Simulation summary

Crystal, Symmetry, System, Theory, Calculated band gap [eV]
In2AlP3(11-20), P3m1, 8.2 Å film, HSE, 2.14